Calculated properties

1. DyFeC2 (Amm2), dilute O incorporated on the C sublattice: r2SCAN (remark: with a chemical potential of 0.0 eV for the replaced atom) heat of solution from its element -2.28 eV
2. pyrochlore Y2Ir2O7, dilute Cu impurity: r2SCAN (remark: it replaces Y; with a chemical potential of -8.17 eV for the replaced atom) heat of solution from its element 0.00 eV
3. C40 TaSi2 (P6222), dilute Cr solute: r2SCAN (remark: it replaces Ta; with a chemical potential of -1.38 eV for the replaced atom) heat of solution from its element -0.06 eV
4. monoclinic Nb6C5 (C2/m), dilute Cu solute: r2SCAN (remark: it replaces C; with a chemical potential of -1.19 eV for the replaced atom) heat of solution from its element 2.05 eV
5. V12Al3C8 (P6_3/mcm), dilute Ag impurity: r2SCAN (remark: it replaces Al; with a chemical potential of -0.76 eV for the replaced atom) heat of solution from its element 0.65 eV
6. 1T-TiTe2, dilute Al impurity: r2SCAN+rVV10 (remark: it replaces Ti; with a chemical potential of -2.49 eV for the replaced atom) heat of solution from its element -0.71 eV
7. Ti2Ag (I4/mmm), dilute W impurity: r2SCAN (remark: it replaces Ag; with a chemical potential of -0.13 eV for the replaced atom) heat of solution from its element 0.87 eV
8. epsilon-Mn4N, dilute Ta incorporated on the Mn sublattice: r2SCAN (remark: with a chemical potential of -0.04 eV for the replaced atom) heat of solution from its element -0.22 eV
9. TiNbN2 (P4/mmm), dilute Pd solute: r2SCAN (remark: it replaces Nb; with a chemical potential of -1.65 eV for the replaced atom) heat of solution from its element 2.22 eV
10. Nb4Ni2N (Fd-3m), dilute Mn impurity: r2SCAN (remark: it replaces Ni; with a chemical potential of -0.68 eV for the replaced atom) heat of solution from its element -0.11 eV
11. tetragonal WSi2 (I4/mmm), dilute Ca solute: r2SCAN (remark: it replaces W; with a chemical potential of -0.94 eV for the replaced atom) heat of solution from its element 3.20 eV
12. Ni2Si (Pnma), dilute Zn solute: r2SCAN (remark: it replaces Si; with a chemical potential of -1.27 eV for the replaced atom) heat of solution from its element -0.46 eV
13. ZrAl8C7 (R-3m), dilute Rh solute: r2SCAN (remark: it replaces C; with a chemical potential of 0.0 eV for the replaced atom) heat of solution from its element 0.61 eV
14. orthorhombic PtSi (Pnma), dilute Sn impurity: r2SCAN (remark: it replaces Si; with a chemical potential of -0.44 eV for the replaced atom) heat of solution from its element 0.41 eV
15. tetragonal MoSi2, dilute Ba impurity: r2SCAN (remark: it replaces Si; with a chemical potential of -0.55 eV for the replaced atom) heat of solution from its element 6.64 eV
16. hexagonal ZrP, dilute Zn impurity: r2SCAN (remark: it replaces Zr; with a chemical potential of -2.98 eV for the replaced atom) heat of solution from its element 0.52 eV
17. SrNiSn3 (I4mm), dilute Cu impurity: r2SCAN (remark: it replaces Ni; with a chemical potential of -0.42 eV for the replaced atom) heat of solution from its element 0.08 eV
18. Cr2As (P-62m), dilute Ca impurity: r2SCAN (remark: it replaces Cr; with a chemical potential of 0.0 eV for the replaced atom) heat of solution from its element -1.14 eV
19. LiTbGe (P-62m), dilute B solute on Ge's site: r2SCAN (remark: with a chemical potential of -2.46 eV for the replaced atom) heat of solution from its element 0.46 eV
20. CoNi3Si4 (P2_1/m), dilute B incorporated on the Si sublattice: r2SCAN (remark: with a chemical potential of -0.31 eV for the replaced atom) heat of solution from its element 1.02 eV
21. NiSi (Pmmn), dilute As impurity: r2SCAN (remark: it replaces Si; with a chemical potential of -0.16 eV for the replaced atom) heat of solution from its element 1.09 eV
22. Ta4N5 (I4/m), dilute O solute on N's site: r2SCAN (remark: with a chemical potential of -1.02 eV for the replaced atom) heat of solution from its element -2.51 eV
23. NiPtZn3Sn2 (P6_3/mmc), dilute Si impurity: r2SCAN (remark: it replaces Zn; with a chemical potential of -0.17 eV for the replaced atom) heat of solution from its element -0.07 eV
24. TiV3N4 (Pm-3m), dilute Al impurity: r2SCAN (remark: it replaces V; with a chemical potential of -1.68 eV for the replaced atom) heat of solution from its element -1.85 eV